DFT results

hexagonal GaRhLa (P63/mmc, no. 194) by PET-OMAD-S (machine-learned potential) (remark: doubtful: it relaxed to a cell whose proportions differ from the given one's by over 8%) => lowest zone-center optical phonon frequency (negative if imaginary) 45.86 cm⁻¹
FeCoPt2 (Cm), (010) surface, 6.7 Å film by vdW-DF-cx (remark: doubtful: it includes the strain energy of another functional's geometry) => surface formation energy 2.71 J/m^2